bare (010) surface of NiSi (space group Pnma, b < a and b < c), C atom (bonded to H and 2 C, and to Ni of the surface; one of 2 alike) of intact adsorbed CoCp(CO)2, adsorbate coverage of 0.89 per nm²
functional: r2SCAN ΔSCF on r2SCAN+rVV10 geometries
remark: not checked against measurements; the thin slab distorts; the surface is metastable, as it has a lower form; partly dissociated, with a bond stretched by over 18%; a bond of the surface opens
core-level C 1s binding-energy shift (relative to C bonded to H, 2 C and Co in gaseous CoCp(CO)2, after adding the adsorbate-free surface's work function): -2.33 eV
initial-state part of the C 1s shift (relative to C bonded to H, 2 C and Co in gaseous CoCp(CO)2, after adding the adsorbate-free surface's work function): 0.39 eV
final-state (screening) part of the C 1s shift (relative to C bonded to H, 2 C and Co in gaseous CoCp(CO)2, after adding the adsorbate-free surface's work function): -2.72 eV

gaseous Hf(NMe2)2(OEt), name: bis(dimethylamido)(ethoxo)hafnium
functional: ωB97X-D3(BJ)
Hf(center)–N(ligand) distance: 2.045 Å
distance between Hf and O: 1.934 Å
∠N–Hf–N: 122 deg
minimum N-Hf-O angle: 117 deg
θ_max(N–Hf–O): 121 deg